DFT results

La2FeAlO6 in Fm-3m by r2SCAN → volume 11.4 Å³/atom
orthorhombic SnTiBa2O6 in No. 25, +1.5% uniaxial strain along [001] by PBE → energy relative to the unstrained cell 1.160 meV/atom, uniaxial stress, positive in tension 1.927 GPa